Simulation summary

Crystal; Symmetry; Case; Method; Remark; m_e* [m_e]; measured
cubic BaTiO3; Pm-3m; -; GGA-PBE; -; 0.55; BaTiO3 (P4mm): electron mass 6.5 m_e
Sr₂OI₂; Cmmm; -; WC; -; 0.56; -
BaSrZr2O6; Amm2; +1.5% biaxial strain in the (001) plane; GGA-PBE; -; 0.51; -
AuLiClI; Pmm2; -; PBE+D3; -; 0.28; -
Bi₃Ba₄NaO; I4/mcm; ε_[001] = +3%, uniaxial; GGA-PBEsol; doubtful: the gap is so narrow that the bands may be inverted; 0.39; -
B₃As₃N₈; Pm; -; DFT-LDA; -; 0.40; -
antifluorite Mg₂C; -; ε_[001] = -3.6%, uniaxial; GGA-PBEsol; -; 0.26; -
GaInO₃; R32; -1% biaxial strain parallel to (0001); GGA-PBEsol; -; 0.18; -
Zn₂NCl; P3m1; -; AM05; doubtful: the gap is so narrow that the bands may be inverted; 0.08; -
Mg3SSeTe; P3m1; +1% uniaxial strain along [11-20], other dimensions held; GGA-PBE; -; 0.21; -
ordered Hf₀.₅Zr₀.₅O₂; Pc; -1.6% biaxial strain parallel to (001); r²SCAN; doubtful; 1.78; -
Sn₂TeO₅; C2/c; -; GGA-PBE; -; 0.43; -